Simulation summary

Formula; Symmetry; Case; Method; Remark; Highest optical phonon frequency at Γ [cm⁻¹]
Au₂Mn; I4/mmm; -; DFT-PBEsol; without LO-TO splitting; 190
ordered In₀.₂₅Al₀.₇₅P₀.₇₅As₀.₂₅; Pmm2; biaxially strained by +1.5% in the (001) plane; DFT-r2SCAN; without LO-TO splitting; 437
ordered Ga₀.₅Al₀.₅Se; P6̄m2; -; DFT (LDA); without LO-TO splitting; 457
TaW2MoP4; Amm2; -; DFT-PBEsol; without LO-TO splitting; 447
Al₂Mg₂SeTe₄; P3̄m1; -0.5% axial strain in the [11̄00] direction; vdW-DF2; without LO-TO splitting; 369
ordered ScAl₀.₅In₀.₅; Fm3̄m; -; PET-OMat-S (machine-learned potential); without LO-TO splitting; 242
AgCuFr₂S₄Ti; C222; -2% axial strain in the [010] direction; DFT-PBEsol; without LO-TO splitting; 422
Hf₂MoPd; Fm3̄m; -; PET-OMat-S (machine-learned potential); without LO-TO splitting; 179
L12 trinickel aluminide; -; uniaxial ε_[001] = +2%, ε_⊥ = 0; EAM (force field); without LO-TO splitting; 368
KLaSSe; R3m; -; PET-OMat-S (machine-learned potential); without LO-TO splitting; 211
calcium nitride (Ca₃N₂); P3̄m1; biaxially strained by -1.2% in the (101̄0) plane; SOGGA; without LO-TO splitting; 412
full-Heusler AuBa₂Sb; -; -; HISS+SOC; without LO-TO splitting; 97